PBEsol on r2SCAN+rVV10 geometries run on short-circuited TiC(111)/Zn0.67Mg0.33O(0001)/TiC(111) capacitor with a wurtzite film and Ti-terminated electrodes, rock-salt TiC contacts strained to fit a film 8 cation layers thick, ordered alloy with the less common cation in zigzag chains, single polarization domain (remark: not checked against measurements; the electrode is strained by up to 6.1%; an interface reacted; carriers spilled into the film in r2SCAN+rVV10, so barriers and fields reflect a pinned band edge, not the interface) finished: electric field across the film thickness (negative when opposing the polarisation) = 5.5 MV/cm
LDA on r2SCAN+rVV10 geometries run on shorted metal-ferroelectric-metal structure of Pca2_1 Hf0.5Zr0.5O2(001) with W(110) as top and bottom electrodes, 8 cation planes thick, ordered alloy, bcc W strained to fit the film, abrupt single-domain model, polarization counted from cubic fluorite, with 1/2 O added and 1/2 H added for each outermost cation at its top interface, polarized away from the top interface (remark: not checked against measurements) finished: electric field across the film thickness (negative when opposing the polarisation) = 2.1 MV/cm
r2SCAN+rVV10 run on MoSi2(110)/wz-ZnO(0001)/MoSi2(110) stack in short circuit, thickness of 8 cation monolayers, tetragonal MoSi2 clamped to the film in plane, abrupt single-domain approximation (remark: not checked against measurements; the electrode is strained by up to 5.6%; carriers spilled into the film in r2SCAN+rVV10, so barriers and fields reflect a pinned band edge, not the interface) finished: electric field across the film thickness (negative when opposing the polarisation) = 5.0 MV/cm
RPBE on r2SCAN+rVV10 geometries run on a shorted capacitor of wurtzite Zn0.67Mg0.33O (0001) between Au(111) electrodes, 8 cation planes thick, ordered alloy with zigzag chains of the rarer cation, fcc Au strained to fit the film, abrupt single-domain model (remark: not checked against measurements; an electrode reconstructed) finished: electric field across the film thickness (negative when opposing the polarisation) = -3.0 MV/cm
PBEsol on r2SCAN+rVV10 geometries run on shorted capacitor of tetragonal (P4mm) BaTiO3 (001) between Ru(0001) electrodes, 11 cation planes thick, ending in TiO2, hcp Ru strained to fit the film, abrupt single-domain model (remark: not checked against measurements; carriers spilled into the film in r2SCAN+rVV10, so barriers and fields reflect a pinned band edge, not the interface) finished: electric field across the film thickness (negative when opposing the polarisation) = -1.3 MV/cm
LDA on r2SCAN+rVV10 geometries run on short-circuited TaC(111)/Al0.75Y0.25N(0001)/TaC(111) capacitor with a wurtzite film and Ta-terminated electrodes, 8 cation layers thick, ordered alloy with minority cations in zigzag chains, rock-salt TaC strained to match the film, abrupt interfaces, single domain (remark: not checked against measurements; the electrode is strained by up to 6.2%) finished: electric field across the film thickness (negative when opposing the polarisation) = 1.4 MV/cm
RPBE on r2SCAN+rVV10 geometries run on short-circuited metal-ferroelectric-metal capacitor with (001)-oriented Pca21 Hf0.5Zr0.5O2 and RhAl(110) electrodes, 8 cation layers thick, ordered alloy, CsCl-type RhAl strained to match the film, abrupt interfaces, single domain, polarization relative to cubic fluorite (remark: not checked against measurements) finished: electric field across the film thickness (negative when opposing the polarisation) = 3.8 MV/cm
RPBE on r2SCAN+rVV10 geometries run on a shorted capacitor of tetragonal (P4mm) PbTiO3 (001) between Pt(001) electrodes, 17 cation planes thick, ending in PbO, fcc Pt strained to fit the film, abrupt single-domain model, with Ba in place of all the outermost cations at its top interface, polarized away from the top interface (remark: not checked against measurements) finished: electric field across the film thickness (negative when opposing the polarisation) = -1.7 MV/cm
r2SCAN+rVV10 run on Pt(111)/w-AlN(0001)/Pt(111) capacitor in short circuit, 8 cation planes thick, fcc Pt strained to fit the film, abrupt single-domain model, with 1 N added for each outermost cation at its top interface, polarized away from the top interface (remark: not checked against measurements; an electrode reconstructed) finished: electric field across the film thickness (negative when opposing the polarisation) = -2.9 MV/cm
TASK on r2SCAN+rVV10 geometries run on a shorted capacitor of wurtzite Al0.67Sc0.33N (0001) between Mo(110) electrodes, 8 cation planes thick, ordered alloy with zigzag chains of the rarer cation, bcc Mo strained to fit the film, abrupt single-domain model, with 1 N removed and 1 O added for each outermost cation at its top interface, polarized away from the top interface (remark: not checked against measurements) finished: electric field across the film thickness (negative when opposing the polarisation) = 3.1 MV/cm
LDA on r2SCAN+rVV10 geometries run on a shorted capacitor of wurtzite AlN (0001) between V(111) electrodes, 8 cation planes thick, bcc V strained to fit the film, abrupt single-domain model (remark: not checked against measurements; an electrode reconstructed) finished: electric field across the film thickness (negative when opposing the polarisation) = -1.7 MV/cm
TASK on r2SCAN+rVV10 geometries run on shorted MIM capacitor with Pt(110) electrodes and a tetragonal (P42/nmc) ZrO2(100) dielectric, 8-cation-layer film on the polar-phase lattice, indexed pseudocubically, 4-fold axis in the plane parallel to the polar phase's long axis, fcc Pt coherently strained to the film, sharp interfaces, monodomain (remark: not checked against measurements; the electrode is strained by up to 5.3%; an electrode reconstructed) finished: strength of the electric field in the film perpendicular to its plane = 0.4 MV/cm
LDA on r2SCAN+rVV10 geometries run on short-circuited TiN(111)/HfO2(001)/TiN(111) capacitor with a polar Pca2_1 film and Ti-terminated electrodes, 8 cation planes thick, rock-salt TiN strained to fit the film, abrupt single-domain model, polarization counted from cubic fluorite, with 1 O removed for each outermost cation at its top interface, polarized toward the top interface (remark: not checked against measurements) finished: electric field across the film thickness (negative when opposing the polarisation) = -2.9 MV/cm
RPBE on r2SCAN+rVV10 geometries run on a shorted capacitor of wurtzite ZnO (0001) between Ti-ended TiC(111) electrodes, 8 cation planes thick, rock-salt TiC strained to fit the film, single domain (remark: not checked against measurements; the electrode is strained by up to 5.7%; an interface reacted; sensitive to the k-mesh; a band edge is near the Fermi level in r2SCAN+rVV10, so carriers may spill into the film) finished: electric field across the film thickness (negative when opposing the polarisation) = 8.0 MV/cm
r2SCAN+rVV10 run on (001)-oriented o-Hf0.5Zr0.5O2 (Pca2_1) between two shorted SrVO3(001) electrodes terminated by VO2 planes, 8 cation planes thick, ordered alloy, cubic perovskite SrVO3 strained to fit the film, abrupt single-domain model, polarization counted from cubic fluorite (remark: not checked against measurements; the electrode is strained by up to 6.8%; an electrode reconstructed; sensitive to spin) finished: electric field across the film thickness (negative when opposing the polarisation) = 1.9 MV/cm
RPBE on r2SCAN+rVV10 geometries run on short-circuited metal-insulator-metal stack of hexagonal wurtzite GaN(0001) with RuO2-terminated SrRuO3(001) on both sides, film of 8 cation planes, electrodes of cubic perovskite SrRuO3 strained to match it, single polarization domain (remark: not checked against measurements; an electrode reconstructed; an interface reacted; a band edge may be pinned at the Fermi level) finished: electric field across the film thickness (negative when opposing the polarisation) = -6.1 MV/cm